First-principles data

| crystal | symmetry | system | functional | remark | result |
|---|---|---|---|---|---|
| CoNiCu | P3m1 | - | DFT-r2SCAN | - | lowest q = 0 optical phonon frequency ν_opt (minus sign if imaginary) 103.3 cm-1 |
| GaHgSbTe | R3m, No. 160 | - | DFT-r2SCAN | - | lowest q = 0 optical phonon frequency ν_opt (minus sign if imaginary) 26.35 cm-1; κ_lat ⊥ c at room temperature 2.487 W/(m K) |
| AlLiTe2O8 | C2/m, No. 12 | using the LiAlSe2O8 cell parameters | r2SCAN+D3(BJ) | - | lowest q = 0 optical phonon frequency ν_opt (minus sign if imaginary) 116.2 cm-1; ⟨ε_∞⟩ 3.617; direction-averaged n(0) 1.902 |
| Bi3Pd2Fe2Zr4Sb | C2, No. 5 | - | DFT-r2SCAN | - | lowest q = 0 optical phonon frequency ν_opt (minus sign if imaginary) 75.50 cm-1 |
| Sn2NiRuTa2 | I-42d, No. 122 | - | MACE-MPA-0 (machine-learned potential) | - | lowest q = 0 optical phonon frequency ν_opt (minus sign if imaginary) 77.63 cm-1 |
| Ga6InAs5Sb2 | Imm2, No. 44 | (001) plane strained biaxially by +1% | DFT-PBEsol | - | lowest q = 0 optical phonon frequency ν_opt (minus sign if imaginary) 33.38 cm-1 |
| InV3O6 | R3, No. 146 | - | DFT-PBEsol | - | lowest q = 0 optical phonon frequency ν_opt (minus sign if imaginary) 125.7 cm-1 |
| CoSn2 | Fm-3m | - | DFT-PBEsol | - | lowest q = 0 optical phonon frequency ν_opt (minus sign if imaginary) 145.4 cm-1 |
| Sr9Te2Se | C2/m, No. 12 | - | DFT-r2SCAN | - | lowest q = 0 optical phonon frequency ν_opt (minus sign if imaginary) 30.87 cm-1 |
| NiO2 | P63mc, No. 186 | - | vdW-DF-cx | doubtful: it relaxed to a cell whose proportions differ from the given one's by over 8% | lowest q = 0 optical phonon frequency ν_opt (minus sign if imaginary) 46.33 cm-1 |
| MgB2GeO6 | R-3, No. 148 | ε_biax = +4.5% in the (11-20) plane, all other strains zero | DFT-PBEsol | - | lowest q = 0 optical phonon frequency ν_opt (minus sign if imaginary) 189.3 cm-1; ⟨ε_∞⟩ 3.433; direction-averaged n(0) 1.853 |
| In2WSbO8 | Cmmm, No. 65 | - | DFT-PBEsol | - | lowest q = 0 optical phonon frequency ν_opt (minus sign if imaginary) 92.48 cm-1 |
| Pb2AuNi | P-3m1, No. 164 | - | PET-OMat-S (machine-learned potential) | - | lowest q = 0 optical phonon frequency ν_opt (minus sign if imaginary) 74.30 cm-1 |
| GaZnAsO | Pca21, No. 29 | - | SevenNet-l3i5 (machine-learned potential) | - | lowest q = 0 optical phonon frequency ν_opt (minus sign if imaginary) 52.10 cm-1 |
| V4AuSiC2 | P-6m2 | - | DFT-PBEsol | - | lowest q = 0 optical phonon frequency ν_opt (minus sign if imaginary) 82.51 cm-1; phonon-limited basal-plane resistivity at room temperature 27.85 micro-ohm cm; ρ_ph(300 K) along c 48.05 micro-ohm cm; electron-phonon mass enhancement parameter λ 0.381; mean free path of electrons at room temperature 4.402 nm |
| BaMgB2O5 | C2 | - | HSE12s | - | lowest q = 0 optical phonon frequency ν_opt (minus sign if imaginary) 106.3 cm-1 |
| AlZr2N | R-3m, No. 166 | - | DFT-PBEsol | - | lowest q = 0 optical phonon frequency ν_opt (minus sign if imaginary) 143.1 cm-1 |
| Al2GeS | I-42d, No. 122 | (110) plane strained biaxially by -1% | PBE0+SOC | - | lowest q = 0 optical phonon frequency ν_opt (minus sign if imaginary) 99.43 cm-1 |
| VCo3S4 | P-43m | - | MACE-MPA-0 (machine-learned potential) | - | lowest q = 0 optical phonon frequency ν_opt (minus sign if imaginary) 84.26 cm-1 |
| AlCuPd2 | Cmmm, No. 65 | - | DFT-PBEsol | - | lowest q = 0 optical phonon frequency ν_opt (minus sign if imaginary) -34.82 cm-1 |
| InZnCuBa | R3m, No. 160 | - | DFT-HSE06 | - | lowest q = 0 optical phonon frequency ν_opt (minus sign if imaginary) 57.80 cm-1 |
| Al3In2As2Sb3 | R3m, No. 160 | - | DFT (LDA) | - | lowest q = 0 optical phonon frequency ν_opt (minus sign if imaginary) 34.40 cm-1 |
| SiH3I | Pmn21, No. 31 | under 4.5 GPa pressure | CHGNet 0.3.0+D3(BJ) (machine-learned potential) | - | lowest q = 0 optical phonon frequency ν_opt (minus sign if imaginary) 57.53 cm-1 |
| Zn3MgSe3Te | P3m1, No. 156 | - | DFT-r2SCAN | - | lowest q = 0 optical phonon frequency ν_opt (minus sign if imaginary) 40.12 cm-1 |